First-principles data

We ran r2SCAN meta-GGA on a neutral Fe-on-Ca antisite in Ca2FeSbO6 (P21/c) (40-atom cell, from the pure elements) (remark: not the ground state) and found that its energy of formation is 5.1 eV.

When a neutral Si vacancy in TaTi5C4Si2 (P-3m1) (48-atom cell, from the pure elements) is calculated with r2SCAN+SOC, the energy of formation is 2.0 eV.

We ran r2SCAN+D3(BJ)-ATM on a neutral vacancy on the sulfur sublattice in HgCdSSe (Pmn21, no. 31) (vs. pure elements, 32 atoms/cell) (remark: doubtful: it includes the strain energy of another functional's geometry) and found that its energy of formation is 1.9 eV.

We ran r2SCAN+rVV10 on a neutral vacancy on the selenium sublattice (site 2 of 2) in ZnBeSe2 (Pmc21, no. 26) (vs. pure elements, 32 atoms/cell) (remark: doubtful: it includes the strain energy of another functional's geometry) and found that its energy of formation is 3.8 eV.

We ran r2SCAN meta-GGA on a neutral platinum-on-niobium antisite in SnPt6Nb (P4/mmm, no. 123) (vs. pure elements, 32 atoms/cell) and found that its energy of formation is 1.9 eV.

We ran DFT (PBEsol) on a neutral indium-on-gallium antisite (site 4 of 4) in Ga4In3P3As4 (R3m, no. 160) (vs. pure elements, 42 atoms/cell) (remark: doubtful: it relaxed to a cell whose proportions differ from the given one's by over 8%) and found that its energy of formation is 0.3 eV.

When a neutral vacancy on the platinum sublattice in Ag5Pt3 (R-3m, no. 166) (platinum-rich, 32 atoms/cell) is calculated with DFT (PBEsol), the energy of formation is 1.6 eV.

We ran r2SCAN meta-GGA on a neutral O vacancy (site 8 of 10) in Li6CuB4O10 (P1) (42-atom cell, from the pure elements) (remark: doubtful) and found that its energy of formation is 6.2 eV.

We ran MS-PBEl on a neutral vacancy on the zirconium sublattice in Zr4HfC4 (I4/m, no. 87) (vs. pure elements, 36 atoms/cell) (remark: doubtful: it includes the strain energy of another functional's geometry) and found that its energy of formation is 6.9 eV.

When a neutral interstitial hydrogen atom in double perovskite RuLa2LiO6 (vs. pure elements, 40 atoms/cell) is calculated with MACE-MPA-0 (machine-learned potential) (remark: not the ground state), the energy of formation is -0.7 eV.

We ran HSE06 hybrid DFT on a neutral vacancy on the aluminum sublattice (next to 2 Ag and 10 Cu) in Al3Cu7Ag2 (Imm2, no. 44) (vs. pure elements, 36 atoms/cell) (remark: doubtful: it includes the strain energy of another functional's geometry) and found that its energy of formation is 1.5 eV.

When a neutral Au vacancy in La2Rh2Au (P4/mbm) (30-atom cell, from the pure elements) is calculated with DFT (PBEsol), the energy of formation is 2.0 eV.